crystal, system, method, remark, result
bare β-Ga2O3(010) slab, "etch step *OH + *OH → *O + H2O(g) (H2O forming from OH and a neighbouring OH; once the site has reacted with 2 HCl), simulation box with 1.37 nm² in-plane area", rev-vdW-DF2//r2SCAN+rVV10, "not checked against measurements; the initial surface may have a lower form; the surface is metastable, as it has a lower form", "reaction energy to separated products 2.25 eV; ΔE to the adsorbed products, before desorption 0.97 eV"
"Ge(110), with one H on each top Ge atom", "etch step (*Ge)(*GeH)GeBr2 + HBr(g) → (*Ge)GeBr3 + *GeH2 (HBr breaking the Ge-Ge chain bond; once the site has reacted with 1 HBr), 1.36 nm² cell", RPBE//r2SCAN+rVV10, not checked against measurements; other bonds change too, ΔE_rxn from isolated reactants to product -0.45 eV
the reaction CH3OH* → CH3O* + H* on Ru(0001) precovered with 1.9 (Cp) per nm², 1.59 nm² cell, rev-vdW-DF2, not checked against measurements, reaction energy for separately adsorbed reactants and products -0.69 eV
Si0.5Ge0.5(100)-(2×1):H (one H per dimer atom), "etch step (*Ge)(*GeH)(*Si)SiH + F2(g) → (*Ge)(*GeH)SiHF + *SiF (F2 breaking the Si-Si back bond), initial d(Si–H) = 1.49 Å, d(Si–Si) = 2.36 Å, d(Si–Ge) = 2.40 and 2.45 Å at the reacting Si, 2.36 Å bond cleaved, 1.22 nm² supercell", rev-vdW-DF2//r2SCAN+rVV10, not checked against measurements; one random arrangement of the alloy, ΔE_rxn from isolated reactants to product -6.71 eV
pristine Re(0001) surface, "reaction WF6 → WF5* + F* (dissociative adsorption), slab model with a 1.05 nm² lateral cell", r2SCAN+rVV10, not checked against measurements, "energy of reaction, from isolated reactants to product -1.71 eV; reaction energy ΔE, separated reactants → product, at the most favorable site found -1.91 eV"
CH3CHCH2(a) → CH2CHCH2(a) + H(a) on TiN(100)-N/Ti, -, rev-vdW-DF2, not checked against measurements, reaction energy for separately adsorbed reactants and products 0.42 eV
Ti–ring bond cleavage in Ti(cyclo[CCHCHCHCH])Cl3* yielding TiCl3* and cyclo[CCHCHCHCH]* on an Si/Ti-terminated Ti5Si3(0001) slab, -, r2SCAN+rVV10//rev-vdW-DF2, "this method puts whole depositions too far uphill; a bond is so stretched that an adsorbate may be little more than its pieces; run without spin, with rev-vdW-DF2's change with spin added; the program warned about an electronic state", reaction energy for separately adsorbed reactants and products -0.54 eV
CH3OH(ads) → CH3O(ads) + H(ads) on Rh(111) at an O precoverage of 11.9 nm⁻², slab area 1.01 × 10⁻¹⁴ cm² per cell, r2SCAN+rVV10//rev-vdW-DF2, not checked against measurements; the slab's lower magnetic state isn't used, reaction energy for separately adsorbed reactants and products 1.12 eV
"(-111) surface of monoclinic ZrO2, hydroxylated with 4.5 bridging OH per nm²", "reaction O-H* + O-Zr(NEt2)3* → (O)2Zr(NEt2)2* + HNEt2 (later ligand exchange; following O-H* + Zr(NEt2)4 → O-Zr(NEt2)3* + HNEt2; the grafted Zr is bonded to two O of the surface), simulation box cross-sectional area: 1.33 nm2", rev-vdW-DF2//r2SCAN+rVV10, not checked against measurements, "reaction energy to the separated products, at the best site found 0.49 eV; reaction energy with the products still adsorbed 0.59 eV"
reaction Al(N(CH3)2)2(iPr-amd)* → Al(N(CH3)2)(iPr-amd)* + N(CH3)2* on Al-terminated NiAl(100), "iPr-amd: N,N'-diisopropylacetamidinate", RPBE//rev-vdW-DF2, this method puts whole depositions too far uphill, reaction energy for separately adsorbed reactants and products -0.93 eV
surface reaction N(CH3)2* ⟶ CH3NCH2* + H* over Si-terminated MnP-type RhSi (011) (b < a < c) bearing 12.6 Si per nm² of precoverage, slab area 1.58 × 10⁻¹⁴ cm² per cell, r2SCAN+rVV10//rev-vdW-DF2, not checked against measurements; the surface itself rearranges; the search may have missed a lower arrangement of the layer, reaction energy for separately adsorbed reactants and products -0.39 eV
H2* + I* → HI* + H* at the Mo/Si-terminated (110) facet of tetragonal MoSi2, -, r2SCAN+rVV10//rev-vdW-DF2, not checked against measurements, reaction energy for separately adsorbed reactants and products 1.43 eV
MgF2 (110), "ligand transfer F* + SiHCl(CH3)2 → H* + SiFCl(CH3)2, which hands H to a top Mg atom (originally bonded to 5 F), periodic surface cell, 1.58 nm² in area", RPBE//r2SCAN+rVV10, not checked against measurements; the ligand ends on another atom, "net reaction energy including product desorption, relative to the separated reactants 0.86 eV; ΔE_des of the gaseous product -0.82 eV"
the reaction Ta(N(CH3)2)5(NH)* → Ta(HN(CH3)2)(N(CH3)2)4N* on N-terminated ε-TaN(10-11), -, rev-vdW-DF2, this method puts whole depositions too far uphill, reaction energy for separately adsorbed reactants and products -0.10 eV
the reaction AlH(CH3)2* → Al(CH3)2* + H* on Al-terminated θ-CuAl2(001) precovered with 2.2 Me-amd per nm², "1.83 nm² cell, Me-amd: N,N'-dimethylacetamidinate", r2SCAN+rVV10//rev-vdW-DF2, this method puts whole depositions too far uphill; the layer has a lower arrangement that the search missed, reaction energy for separately adsorbed reactants and products 0.61 eV
F-terminated m-HfO2(-111) (18.3 F nm⁻²), "ligand transfer F* + AlCl2(CH3) → Cl* + AlFCl(CH3), which hands Cl to a top Hf atom (originally bonded to 5 F and 3 O), periodic surface cell, 1.31 nm² in area", rev-vdW-DF2//r2SCAN+rVV10, "not checked against measurements; other bonds change too; the starting site has a lower form; the surface is metastable, as it has a lower form", "net reaction energy including product desorption, relative to the separated reactants 0.46 eV; ΔE from separated reactants to adsorbed products, prior to desorption 0.35 eV; ΔE_des of the gaseous product 0.11 eV"